La₄NiBi₂ in #139 by r2SCAN+rVV10 -> number of 5d electrons per lanthanum atom in filled states 2.2, occupied La 5d band center relative to the Fermi level -2.12 eV, number of 4f electrons per lanthanum atom in filled states 0.2, occupied La 4f band center relative to the Fermi level -1.76 eV, number of 3d electrons per nickel atom in filled states 8.7, occupied Ni 3d band center relative to the Fermi level -3.15 eV
BaSrGa₄O₈ in #44 by GW (G0W0@r2SCAN) -> calculated band-gap energy 5.86 eV